Calculated properties

PBE+D3(BJ) run on WSSe (P-3m1) finished: reciprocal of the direction-averaged inverse hole effective mass = 0.743 m0
PBE run on Bi2Te2S, sheet (remark: doubtful) finished: reciprocal of the direction-averaged inverse hole effective mass = 0.356 m0
BLYP+U run on MgVPO6 (Cm) finished: reciprocal of the direction-averaged inverse hole effective mass = 4.615 m0, max. Γ phonon freq. (computed cell) = 1170 1/cm
rev-vdW-DF2 run on CrSiTe3 (R-3), sheet, 1L finished: reciprocal of the direction-averaged inverse hole effective mass = 0.268 m0, largest local magnetic moment (spin contribution) = 3.022 μB